V₄W₃Cr (P4/mmm), neutral antisite Cr on the vanadium sublattice (8-fold site), 32-atom cell / HSE06 / near-Fermi-level density of states (DOS, window half-width ≈ 0.4 eV) 0.720 states/eV per atom